ScAgAl in P-6m2; r2SCAN; Re(ε) at 633 nm: -6.2; dielectric loss factor ε″ at 633 nm wavelength: 13
orthorhombic CuF7Os in Imma; r2SCAN+U; largest sphere-integrated spin magnetic moment: 1.37 μ_B; average spin splitting within 1 eV below the valence band maximum: 0.022 eV; mean spin-splitting energy over the first 1 eV of the unoccupied bands: 0.035 eV; stabilization energy of the best altermagnetic state over the best competing magnetic state: 0.5 meV per magnetic atom
HfNi2ZnAl4 in I4/mmm; r2SCAN; lightness (L*): 74; colour parameter a*: 1; b*: 0.00; CIE 1976 a,b chroma: 1
RbAgAl2Cl8 in P-3; HSE06; calculated minimum direct band gap: 5.45 eV; calculated band gap with SOC: 5.31 eV
orthorhombic BClS in Pnma; r2SCAN+rVV10 shifted to the HSE06 gap; E_onset (direct absorption, α = 1/μm): 3.89 eV; calculated energy difference ΔE (absorption onset minus band gap): 0.06 eV; E_onset (direct absorption, α = 10/μm): 5.39 eV; α at 589 nm (direct transitions only): 0.00 per μm; ideal solar cell efficiency for a 0.5 μm thick absorber with direct absorption only: 0.1 %
tetragonal AgIn5 in P4/mmm; r2SCAN; mean atomic volume: 24.3 A^3/atom
orthorhombic HfIrSc2 in Cmcm; r2SCAN; C11: 128 GPa; C12: 76.5 GPa; C13: 63.8 GPa; C22: 131 GPa; C23: 64.3 GPa; C33: 112 GPa
RbMnI2Br in I4cm; HSE06; magnitude of the largest Mn magnetic moment within atomic spheres: 4.43 μ_B
tetragonal lithium chlorite in P42/ncm; r2SCAN+rVV10; calculated VBM–CBM gap: 2.95 eV
Pu2TeCl2 in R-3m; HSE06; calculated VBM–CBM gap: 0.53 eV
monoclinic CuN4Na2O12 in P21/c; r2SCAN; n-type DOS effective mass: 15 m_0; conduction-band effective DOS at 300 K: 1.5e+21 cm^-3; energy of the next same-spin conduction band above the lowest conduction band: 0.00 eV; spin splitting between the conduction band edges: 1.67 eV; effective mass (holes): 26 m_0; hole DOS mass mdh: 9.5 m_0
Ca3ScRhO6 in R-3c; r2SCAN; number of electrons in occupied 3d states per Sc atom: 1.3; VBM-referenced center of mass of the occupied Sc 3d partial DOS: -3.63 eV; number of electrons in occupied 4d states per Rh atom: 7.3; VBM-referenced center of mass of the occupied Rh 4d partial DOS: -2.72 eV; number of electrons in occupied 2p states per O atom: 5.2; VBM-referenced center of mass of the occupied O 2p partial DOS: -3.36 eV
triclinic HgP2Rb4S8 in P-1; r2SCAN+rVV10; electron band mass: 1.40 m_0
Fe5C2 in C2/c; r2SCAN with spin–orbit coupling; magnetization due to electron spin: 2.01 T
orthorhombic MgNi2P in Cmcm; r2SCAN; bare Drude plasma energy: 4.51 eV; minimum unscreened plasma energy over polarizations: 4.17 eV; first (lowest) plasmon energy: 18.90 eV; solar absorptance at zero transmittance: 45 %; visible transmittance T_vis at a film thickness of 10 nm: 30 %; spectral width of the hyperbolic regime: 0.00 eV
Mg4Au5In in P4/mmm; r2SCAN; mean ε2 over 800–2500 nm (interband only, no Drude term): 47